Simulation summary

Au3Sn2In in P-6m2 was studied in AM05 (remark: doubtful: it relaxed to a cell whose proportions differ from the given one's by over 8%), where its volume equals 21.4 Å³ per atom. Within SOGGA, Cd4SrO5 in #87 (remark: doubtful) is found to have a mean electronic relative permittivity of 6.524 and a long-wavelength refractive index (mean over directions) of 2.554. Ba2Se3 in #2 was studied in r²SCAN, where its energy of formation equals -1.87 eV per atom. Fe4Al3Ge in #123 was studied in PET-OMat-S (machine-learned potential), where its energy of formation equals -0.26 eV per atom. ScAgSn in #187 was studied in GGA-PBEsol, where its resistivity times mean free path, ρλ (in the basal plane) equals 18.58 10⁻¹⁶ Ω m² and its resistivity times mean free path, ρλ (along c) equals 10.93 10⁻¹⁶ Ω m². Within r²SCAN, HfPt2Ag in I4/mmm is found to have a resistivity times mean free path, ρλ (in the basal plane) of 20.48 10⁻¹⁶ Ω m² and a resistivity times mean free path, ρλ (along c) of 9.631 10⁻¹⁶ Ω m². Within r²SCAN, InB4P4Sb in #82 is found to have an energy of formation of -0.13 eV per atom. Within r2SCAN+SOC, LaNb2Ru3 in #123 (under biaxial strain of +1.6% in the (100) plane) is found to have a volume of 18.4 Å³ per atom. Within r²SCAN, ScGa2N3 in #44 is found to have a lowest optical phonon at the zone centre (negative if imaginary) of 170.3 cm⁻¹, a mean electronic relative permittivity of 5.884 and a long-wavelength refractive index (mean over directions) of 2.426. Within r2SCAN+D3(BJ)-ATM+SOC, Ag2HgSiS4 in I-42m is found to have a calculated smallest direct gap of 1.016 eV. stannite Cu2ZnSiTe4 in #121 (under biaxial strain of +1.2% in the (100) plane) was studied in GGA-PBEsol (remark: doubtful: the gap is so narrow that the bands may be crossed or inverted), where its calculated smallest direct gap equals 0.190 eV. When unstrained Cu2ZnSiTe4 (tetragonal, I-42m) is measured, the band gap is 1.47 eV. Nb2RuCu in Cmmm was studied in HSE, where its volume equals 15.2 Å³ per atom. Within GGA-PBEsol, PbSi3 in #12 (remark: without LO-TO splitting) is found to have a top optical phonon of 496 cm⁻¹. Within GGA-PBEsol, Sc3O in #193 is found to have a bulk modulus of 86 GPa. Within PBEsol on HSE06 bands + spin-orbit coupling, YScGaN3 in #156 (uniaxial strain ∥ [1-100]: +1%) is found to have an electron mobility at 300 K (mean over directions) of 236.4 cm²/(V s), an electron mobility at 300 K (along the stress) of 209.4 cm²/(V s), an electron mobility at 300 K (across the stress, on average) of 249.9 cm²/(V s), a hole mobility at 300 K (mean over directions) of 111.9 cm²/(V s), a hole mobility at 300 K (along the stress) of 49.67 cm²/(V s) and a hole mobility at 300 K (across the stress, on average) of 143.0 cm²/(V s). Ca2SeTe in #187 was studied in GGA-PBEsol, where its calculated smallest direct gap equals 2.360 eV.